Formula, Symmetry, System, Theory, Remark, Result
AuAlTe2, R-3m, keeping the AgAlTe2 lattice, DFT (PBE), -, density of electronic states g(E) within roughly 0.2 eV on either side of the Fermi level 0.481 states/eV per atom; mean carrier speed at the Fermi energy 6.854 10⁵ m/s
TiSiC2, P3m1, -, r2SCAN meta-GGA, -, single-crystal elastic constant C33 352.6 GPa; single-crystal elastic constant C44 51.79 GPa; VRH Poisson's ratio 0.306; longitudinal wave speed c_L in a polycrystal 9.292 km s⁻¹; aggregate shear-wave velocity V_S 4.914 km s⁻¹; Debye temperature from elastic constants 720.5 K
WC-type molybdenum monocarbide, -, -, BLYP, without LO-TO splitting, highest phonon wavenumber at q = 0 (without LO–TO splitting) 561 cm⁻¹
GeSiN2O, P21, +0.75% biaxial strain in the (100) plane, DFT (PBE), -, electron band mass 0.42 m₀